| compound | space group | case | theory | remark | result |
|---|---|---|---|---|---|
| adsorbed Cu monomer on compressively strained Au(111) (3%, biaxial) | - | - | r2SCAN+rVV10 | - | minimum adatom–Au distance in the ground-state adsorption geometry 2.50 Å; perpendicular height over the clean surface's highest atom, in the most favorable site 1.85 Å; Bader partial charge at the energetically preferred site 0.34 e; abs(m$_s$) of the adatom from Hirshfeld partitioning, lowest-energy adsorption site 0.00 μB; energy cost of moving from the fcc to the hcp hollow 0.012 eV |
| α-quartz SiO$_2$ | P3$_2$21 | H$_{i}$–As$_{Si}$ pair, total spin moment of 0 μB in the +2 charge state and 1 μB in the +1 charge state | HSE06 hybrid DFT | it has rearranged away from the named sites; one charge is never the lowest (negative U); the pair isn't bound at some charges; one vibration describes it poorly; such values missed their lab check | Huang–Rhys factor for lattice relaxation after the charge-state change +1 → +2, evaluated in charge state +2 38; effective vibrational energy ħΩ of the charge +2 state along the +2/+1 configuration coordinate 85 meV; Huang–Rhys factor for lattice relaxation after the charge-state change +2 → +1, evaluated in charge state +1 32; effective vibrational energy ħΩ of the charge +1 state along the +2/+1 configuration coordinate 95 meV; emission FWHM at 0 K for electron capture in charge state +2 0.53 eV |
| aqueous equilibrium [TeO(OH)2(H2O)] + Cl⁻ + H2O + H⁺ ⇌ [TeCl(OH)3(H2O)2] | - | - | ωB97M-V/SMD//B3LYP-D4 with no outer waters and a literature proton hydration energy | not checked against measurements, and ωB97M-V/SMD's mean absolute error on binding constants is 8.1 log units | log10(K$_{eq}$) at T = 25 °C 5.7; standard free energy of reaction (ΔG°_r, 25 °C) -32.3 kJ mol⁻¹ |
| low-density a-InGaZnO$_4$ (5.24 g/cm³) with interstitial O | - | at a site where it rests at charge 0 as a peroxide ion, with O bonded to Ga at 1.94 Å, Ga at 1.97 Å, and O bonded to Zn at 1.97 Å, In at 2.34 Å, Fermi level at the conduction band minimum, against ½O2 | r2SCAN meta-GGA | a learned potential made the glass; not checked against measurements, and a related check on crystals missed; one site in one model; includes a lasting rearrangement of the glass | formation energy at charge -2 -0.75 eV |
| AlN | - | P$_{N}$ center, charge +3, spin 1/2, about C1 symmetry, nucleus: Al with 3 N at 1.83 to 1.86 Å and 1 P at 2.49 Å, 2.49 Å from the atom with the most spin | r2SCAN on HSE06 geometries | a lower, rearranged state exists; the isotropic part lacks core polarization | ²⁷Al Fermi contact coupling A$_{iso}$ 2.87 MHz; axial hyperfine coupling constant b of ²⁷Al with A∥ = a + 2b 6.16 MHz |
| O vacancy in amorphous In–Ga–Zn–O with a cation ratio In:Ga:Zn of 5:1:3 | - | - | HSE06 (relaxed in HSE06) | a learned potential made the glass; not checked against measurements; the RPA puts such levels lower in energy; leaves out sites that trap nothing; some of its traps are shallow in r2SCAN, and may ionise in a larger cell | spread (1σ) of the +2/0 defect transition level over sites 0.21 eV |
| the reaction SiH2* → SiH* + H* on Mo/Si-terminated tetragonal MoSi2(110) | - | - | r2SCAN+rVV10//rev-vdW-DF2 | not checked against measurements | ΔE of reaction with adsorbates at infinite separation 0.13 eV |
| gaseous MoBr2(CO) | - | name: dibromo(carbonyl)molybdenum | CCSD(T)//ωB97X-D3(BJ) | not checked against measurements | vertical ionization energy 8.38 eV; adiabatic ionization energy (AIE) 8.07 eV; vertical electron affinity EA_v 2.29 eV; adiabatic EA 2.64 eV; anion vertical electron detachment energy (VEDE) 2.90 eV |